{"compound": "Hf3Ni7", "space_group": "P-1", "method": "OFR2", "electronic DOS in a window of about ±0.4 eV centered on the Fermi energy [states/eV per atom]": 0.674}
{"compound": "HfNbTe4", "space_group": "P-3m1", "system": "neutral Nb-site vacancy, 24-atom cell", "method": "vdW-DF3-opt2", "electronic DOS in a window of about ±0.4 eV centered on the Fermi energy [states/eV per atom]": 0.494}
{"compound": "V2W", "space_group": "Fd-3m", "method": "TPSS", "electronic DOS in a window of about ±0.4 eV centered on the Fermi energy [states/eV per atom]": 0.677}
{"compound": "BaCa3Al8", "space_group": "Cm", "system": "In substituting for Al (site 2 of 4), 1 in 24", "method": "SG4", "electronic DOS in a window of about ±0.4 eV centered on the Fermi energy [states/eV per atom]": 0.517}
{"compound": "Mg4YAu5", "space_group": "P4/mmm", "system": "Ga substituting for Au (site 1 of 3), 1 in 20", "method": "AM05", "electronic DOS in a window of about ±0.4 eV centered on the Fermi energy [states/eV per atom]": 0.389}
{"compound": "ThSi2-type YSi2", "space_group": "I41/amd", "system": "Ag substituting for Y, 1 in 18", "method": "PBEsol", "electronic DOS in a window of about ±0.4 eV centered on the Fermi energy [states/eV per atom]": 0.433}
{"compound": "L12 Pt3Ag", "system": "Ta substituting for Pt, 1 in 24", "method": "PBEsol", "electronic DOS in a window of about ±0.4 eV centered on the Fermi energy [states/eV per atom]": 0.755}
{"compound": "Ca3CoIn3Sn2", "space_group": "P-62m", "system": "Mg substituting for Sn, 1 in 6", "method": "r2SCAN", "electronic DOS in a window of about ±0.4 eV centered on the Fermi energy [states/eV per atom]": 0.542}